PBEsol (partly with r2SCAN force constants) + T-matrix and Boltzmann transport run on β-Si3N4 (P63/m), B on N's site, 2c (on the threefold axis) N site, neutral, B relaxed off the site, 1e20 defects/cm³, averaged over directions (remark: the same calculation in r2SCAN missed its lab check; this method makes the pure crystal's conductivity far too high) finished: lattice thermal conductivity at 300 K (free paths limited by boundaries to 20 nm) = 18.3 W/(m K), lattice thermal conductivity at 300 K (free paths limited by boundaries to 100 nm) = 38.6 W/(m K), lattice thermal conductivity at 300 K (free paths limited by boundaries to 1000 nm) = 73.8 W/(m K)
r2SCAN + T-matrix and Boltzmann transport run on zinc-blende boron phosphide, Mo at the B position, charge +1, 2 unpaired electrons, no free-carrier scattering, 1e20 defects/cm³ (remark: this method missed its lab check on dopants that give free carriers; leaves out scattering by the defect's spin or reorientation) finished: lattice thermal conductivity at 300 K (with only the defect's mass change) = 149 W/(m K), lattice thermal conductivity at 300 K (with only the defect's force-constant change) = 176 W/(m K)
HSE06 (partly with r2SCAN force constants) + T-matrix and Boltzmann transport run on α-alumina, Sn at the Al position, charge -1, no free-carrier scattering, 1e20 defects/cm³, averaged over directions (remark: the same calculation in r2SCAN missed its lab check on dopants that give free carriers; the defect's scattering is probably a little low; may not be converged in the phonon mesh) finished: lattice thermal conductivity at 300 K (with only the defect's force-constant change) = 30.4 W/(m K)
r2SCAN + T-matrix and Boltzmann transport run on cubic gallium arsenide, K at the Ga position, charge -2, K relaxed off the site, no free-carrier scattering, 1e20 defects/cm³ (remark: this method missed its lab check on dopants that give free carriers; rough, as an atom is too loosely held to be harmonic) finished: lattice thermal conductivity at 300 K (with only the defect's mass change) = 39.3 W/(m K)